Simulation summary

Q: What does r2SCAN+U+rVV10 give for the vanadium fluoride VF5 in I4/m?
A: The volumetric mass density is 3.31 g/cc.

Q: What does r²SCAN give for the tantalum hydride Ta2H in C2/m?
A: The net magnetic moment μ is 0.00 Bohr magnetons per atom.